* HfZrO4 (space group Pc), Au on Hf's site, net spin 0 μB at charge -1 and 1 μB at charge -2: HISS (remark: such values missed their lab check) E_rel (q = -1, from the q = -2 geometry) 1.43 eV, Huang-Rhys parameter for charge state -1, from the relaxed geometry of charge state -2 26, effective phonon energy ħΩ in charge state -1, along the -1/-2 configuration coordinate 50 meV, E_rel (q = -2, from the q = -1 geometry) 1.51 eV, Huang-Rhys parameter for charge state -2, from the relaxed geometry of charge state -1 31, effective phonon energy ħΩ in charge state -2, along the -1/-2 configuration coordinate 45 meV
* (101) surface of α-cristobalite SiO2 with 4.9 Q³ silanols/nm², band of the Si-O stretch of OH bonded to Si (2 modes per cell) at the reacting site after the step O-HfCl3* + NH3 → O-HfCl2(NH2)* + HCl (earlier: HfCl4 binds at O-H and loses Cl as HCl), 1.6 nm² cell: r²SCAN+rVV10 (remark: not checked against measurements; the product may have lower forms) integrated IR absorption intensity per cell, polarised along the surface normal 56 km/mol
* pristine Mo(110), band of the antisymmetric C-H stretch of CH3 bonded to Pt (2 modes per cell) at the reacting site after the step Pt(MeCp)Me3 → Pt(MeCp)Me2* + Me*, 1.1 nm² cell: PBEsol (remark: not checked against measurements; other bonds also changed, which the equation doesn't show; the product may have lower forms) integrated IR absorption intensity per cell, polarised along the surface normal 1.7 km/mol
* interstitial O in amorphous Ga2O3, at a site where it rests at charge 0 as a peroxide ion, with O bonded to Ga at 2.14 Å, Ga at 2.16 Å, and O bonded to Ga at 1.84 Å: r2SCAN (remark: a learned potential made the glass; not checked against measurements, and a related check on crystals missed; a single hole may be bound too weakly; one site in one model; a lower form of another sort isn't counted) (-1/-2) level relative to the valence band maximum 0.54 eV
* vacancy on the Si sublattice near the nitrided SiO2/4H-SiC interface on the polar faces, 3.2 Å into the 4H-SiC from interface 1, the Si face, (0001), of 4H-SiC against nitrided SiO2, at a site bonded to 4 C: TASK (remark: one site in one model; the defect moves or rebonds away from this site; a broken-symmetry spin state; the same calculation in HSE06 missed its lab check) effective U for charge state -1 0.56 eV
* beta-Si3N4 (space group P63/m), B on Si's site next to C on Si's site, net spin 1 μB at charge -2 and 0 μB at charge -3: HISS (remark: the pair isn't bound at some charges; such values missed their lab check) E_rel (q = -2, from the q = -3 geometry) 2.82 eV, E_rel (q = -3, from the q = -2 geometry) 2.12 eV
* a-GeS2, reaction Ge-S + H2S → Ge-SH + H-S of one molecule with one Ge-S bond, mean over 3 typical bonds: PBE0-D3(BJ) on r²SCAN+rVV10 geometries (remark: the same calculation in r2SCAN+rVV10 missed its lab check on reaction energies; a learned potential made the glass) product-state energy with the free molecule plus empty glass as the zero of energy (negative = more stable) 0.22 eV
* an isolated pair of neutral La and Re atoms, lowest electronic state found, head-on collision, by centre-of-mass energy: scalar-relativistic r²SCAN (remark: not checked against measurements) minimum approach distance at an energy of 1000 eV 0.761 Å, minimum approach distance at an energy of 3000 eV 0.563 Å
* In2O3 (Ia-3) doped with selenium to 9.5×10²⁰ cm⁻³ (2.08% of the oxygen sites), periodic array of neutral dopants, at the undoped r2SCAN lattice, no spin-orbit coupling: LAK on r²SCAN geometries (remark: not checked against measurements) impurity potential seen by electrons 1.21 eV from EC at a crystal momentum transfer of 0.62 Å⁻¹ (rms matrix element × V_cell) 27 eV Å³
* gaseous MoF5(NHMe), name: pentafluoro(methylamido)molybdenum: G0W0@ωB97X-D3(BJ)//ωB97X-D3(BJ) (remark: not checked against measurements) ionisation energy of occupied level 19, counted from the highest, degenerate levels grouped 35.8 eV, ionisation energy of occupied level 20, counted from the highest, degenerate levels grouped 36.3 eV, ionisation energy of occupied level 21, counted from the highest, degenerate levels grouped 37.1 eV
* wurtzite GaN alloyed with Sr and Ge at 4.17% and 4.17% of the cation sites, respectively, stress-free, one quasi-random Ga44Sr2Ge2N48 cell: r²SCAN+rVV10 (remark: not checked against measurements) c-axis longitudinal speed of sound under open-circuit conditions 7.85 km s⁻¹
* rutile-structured SnO2(110) after surface fluorination to 9.3 F/nm², reaction Sn(CH3)3* + F* → Sn vacancy + SnF(CH3)3(g) at a top Sn atom (originally bonded to 5 O and 1 F), 1.29 nm² cell: ωB97M-V//r²SCAN+rVV10 (remark: not checked against measurements; a state may be metastable; sensitive to the slab's thickness) E_des of the etch product 2.52 eV